We ran DFT-r2SCAN on the (100) surface of BSbO4 in I-4 (4.8 Å thick layer) and found that its E_vac − E_VBM is 6.6 eV.